Computed values

Q: What does PBEsol give for Ca2RhPdZn (Cm)?
A: The DOS near E_F (about ±0.4 eV) is 0.398 states/eV per atom.

Q: What does N12 give for In3BN2P2 (Pm)?
A: The DOS near E_F (about ±0.2 eV) is 0.068 states/eV per atom.

Task: estimate the N12 result for VWGe4 (C2/m).
Answer: atomic volume 14 Å³ per atom

Q: What does PBEsol give for AlCu2Rh (P4/mmm)?
A: The atomic volume is 12 Å³ per atom.

Task: estimate the SOGGA result for YScO4 (Cm) (remark: doubtful).
Answer: m_e* 1.76 m0

Q: What does LDA give for MgCdZnS3 (P63mc)?
A: The atomic volume is 22 Å³ per atom.

Q: What does LMBJ give for Cu2MgGeTe4 (I-42m)?
A: The calculated minimum direct energy gap is 0.578 eV.

Task: estimate the MACE-MPA-0 (machine-learned potential) result for RuInAs (P-62m).
Answer: atomic volume 18 Å³ per atom